Computed values

| Crystal | System | Method | Remark | Energy of reaction for ligand uptake [eV] |
|---|---|---|---|---|
| fluorinated monoclinic ZrO2(-111), with 18.0 F per nm² | reaction Zr* + F* + HBr(g) → ZrBr* + HF(g) at a top Zr atom (originally bonded to already come out onto the surface, 6.4 Å from its site, and has 6 F), in a rebuilt form of the surface, 1.33 nm² cell | RPBE//r2SCAN+rVV10 | not checked against measurements; a state may be metastable; the surface has many rebuilt forms, and lower ones may exist; the surface is metastable, as it has a lower form | 0.35 |
| CoCl2 (10-14) | reaction Co* + Cl* + Hacac(g) → Co(acac)* + HCl(g) at a top Co atom (originally bonded to 5 Cl), 1.49 nm² surface cell | r2SCAN+rVV10 | not checked against measurements | 0.20 |